Calculated properties

At the DFT (r2SCAN) level, oxygen vacancy with 2 incorporated fluorine atoms near the interface of amorphous ZrO2 on amorphous Al2O3 (0.1 Å into the a-Al2O3 from interface 1) (remark: one site in one model; the glass itself may hold the carrier; a nearby site is lower; a lower state of another sort isn't counted; includes a wider rearrangement of the stack; involves a charge at which the stack's own anions bond to each other; its depth differs with its charge; the same calculation in HSE06 missed its lab check) shows a transition level above valence band of amorphous ZrO2 (+2/0) of 0.08 eV.